First-principles data

Calculations on the neutral point defect Pb_Se (site 2 of 2) in triclinic Pb₈S₅Se₃ (P1̄) (32-atom cell, from the pure elements) with HSE06 (remark: doubtful: it includes the strain energy of another functional's geometry) yield an E_form of 3.46 eV.
With HSE06, we obtain for the neutral point defect Hgᵢ in monoclinic MgHgZn₄Te₆ (Cm) (36-atom cell, from the pure elements) (remark: doubtful: it includes the strain energy of another functional's geometry) an E_form of 1.45 eV.
With LDA, we obtain for the neutral point defect Vac_V in orthorhombic Ti₅VC₃ (Cmmm) (36-atom cell, from the pure elements) (remark: doubtful: it includes the strain energy of another functional's geometry) an E_form of 5.00 eV.
Calculations on the neutral point defect V_Ca (14-fold site) in anti-Ruddlesden–Popper Ca₄Bi₂O (35-atom cell, from the pure elements) with PET-OMat-S (machine-learned potential) yield an E_form of 2.62 eV.
With PBEsol, we obtain for the neutral point defect V_P (site 2 of 2) in monoclinic Al₄NP₂As (Cm) (32-atom cell, from the pure elements) an E_form of 3.13 eV.
Calculations on a neutral Al vacancy (site 5 of 6) in Al8P7As (Amm2) (32-atom cell, from the pure elements) with r2SCAN+D3(BJ) (remark: doubtful: the cell, or its vacuum, may be too small for this result) yield an E_form of 4.81 eV.
With PET-OMat-S (machine-learned potential), we obtain for the neutral point defect V_S (next to 4 Sc) in cubic Sc₅CuS₈ (F4̄3m) (28-atom cell, from the pure elements) an E_form of 4.15 eV.
Calculations on a neutral Ag vacancy in Ag2ZnSiTe4 (I-42m) (32-atom cell, from the pure elements) with r2SCAN+D3(BJ) yield an E_form of 0.24 eV.
With r2SCAN+D3(BJ)+SOC, we obtain for the neutral point defect Mg_Cu in rhombohedral Mg₃Y₂Cu (R3̄m) (24-atom cell, from the pure elements) an E_form of -0.17 eV.
Calculations on a neutral As interstitial in YPtAs (P63/mmc) (36-atom cell, from the pure elements) with r²SCAN (remark: doubtful) yield an E_form of 1.47 eV.
With BEEF-vdW, we obtain for the neutral point defect V_Ga (10-fold site) in orthorhombic MnFe₆Ga₆ (Immm) (26-atom cell, from the pure elements) (remark: doubtful: it includes the strain energy of another functional's geometry) an E_form of 1.36 eV.
With r²SCAN, we obtain for the neutral point defect V_Y (site 1 of 2) in monoclinic Y₃Sc₂AlN₆ (C2/m) (36-atom cell, from the pure elements) an E_form of 8.26 eV.
Calculations on a neutral Cd-on-Te antisite in Cd3S2Te (P3m1) (24-atom cell, from the pure elements) with HSE06 (remark: doubtful: it includes the strain energy of another functional's geometry) yield an E_form of 3.11 eV.
With r2SCAN+SOC, we obtain for the neutral point defect Hᵢ in tetragonal YPt₉Ga₂ (P4/mmm) (24-atom cell, from the pure elements) (remark: doubtful: it includes the strain energy of another functional's geometry) an E_form of 0.14 eV.
Calculations on the neutral point defect In_Ga (site 1 of 4) in monoclinic InGa₄AlSb₆ (Pm) (24-atom cell, from the pure elements) with HSE06 (remark: doubtful: it includes the strain energy of another functional's geometry) yield an E_form of 0.14 eV.
Calculations on the neutral point defect Kᵢ in rhombohedral KCrS₂ (R3m) (28-atom cell, from the pure elements) with HSE06 (remark: doubtful: it includes the strain energy of another functional's geometry) yield an E_form of 3.02 eV.
Calculations on the neutral point defect Cᵢ in cubic MgRh₂Al (Fm3̄m) (32-atom cell, from the pure elements) with r²SCAN yield an E_form of 2.90 eV.
Calculations on the neutral point defect V_P (site 1 of 2) in orthorhombic Al₅P₃Sb₂ (Imm2) (50-atom cell, from the pure elements) with PBEsol (remark: doubtful: it relaxed to a cell whose proportions differ from the given one's by over 8%) yield an E_form of 3.33 eV.
With PET-OMat-S (machine-learned potential), we obtain for a neutral P-on-Sb antisite in SbP (P-1) (36-atom cell, P-rich) (remark: doubtful: it includes the strain energy of another functional's geometry) an E_form of 0.45 eV.
With optB88-vdW, we obtain for the neutral point defect Al_Zn (site 1 of 2) in tetragonal Zr₄Zn₃Al (P4/mmm) (32-atom cell, from the pure elements) (remark: doubtful: it includes the strain energy of another functional's geometry) an E_form of -0.29 eV.
With PBEsol, we obtain for the neutral point defect V_O (site 3 of 5) in monoclinic AgBiW₂O₈ (C2/m) (24-atom cell, from the pure elements) an E_form of 4.40 eV.
With PBEsol, we obtain for the neutral point defect Ga_Al in monoclinic Ga₂AlAs₃ (P2₁) (72-atom cell, from the pure elements) an E_form of 0.23 eV.
With HSE06, we obtain for the neutral point defect Vac_Sb (next to 8 Ti and 2 V) in monoclinic Ti₁₀VSb₅ (C2) (32-atom cell, from the pure elements) (remark: doubtful: it includes the strain energy of another functional's geometry) an E_form of 4.62 eV.
Calculations on a neutral H interstitial in Ge4Si11C (Cm) (32-atom cell, from the pure elements) with PET-MAD-S 1.6 (machine-learned potential) yield an E_form of -0.37 eV.
Calculations on the neutral point defect P_In in orthorhombic InGaAl₂P₄ (P222₁) (32-atom cell, from the pure elements) with HSE06 (remark: doubtful: it includes the strain energy of another functional's geometry) yield an E_form of 2.87 eV.
With r²SCAN, we obtain for the neutral point defect Oᵢ in hexagonal Mg₃PtPd₂Zn₃ (P6̄2m) (27-atom cell, from the pure elements) an E_form of -2.53 eV.
Calculations on the neutral point defect Ga_In in trigonal InGa₄BP₆ (P3m1) (48-atom cell, from the pure elements) with r2SCAN+rVV10 yield an E_form of -0.74 eV.
Calculations on the neutral point defect Hf_Zr in trigonal HfZrSe₂Te₂ (P3̄m1) (48-atom cell, from the pure elements) with PET-OMat-S (machine-learned potential) (remark: doubtful: it includes the strain energy of another functional's geometry) yield an E_form of 0.10 eV.
Calculations on a neutral Ti vacancy in TiW2Al5 (P4/mmm) (32-atom cell, from the pure elements) with HSE06 (remark: doubtful: it includes the strain energy of another functional's geometry) yield an E_form of 1.30 eV.
With r2SCAN-L, we obtain for the neutral point defect Cd_Te in monoclinic MgCd₇Se₆Te₂ (C2) (32-atom cell, from the pure elements) (remark: doubtful: it includes the strain energy of another functional's geometry) an E_form of 2.68 eV.
Calculations on the neutral point defect Teᵢ in orthorhombic BeZnSeTe (Pmm2) (32-atom cell, from the pure elements) with PBEsol yield an E_form of 2.65 eV.
With HSE06+D3(BJ), we obtain for the neutral point defect Liᵢ in triclinic TeBr₄ (P1̄) (30-atom cell, Br-rich) (remark: doubtful: it includes the strain energy of another functional's geometry) an E_form of -2.25 eV.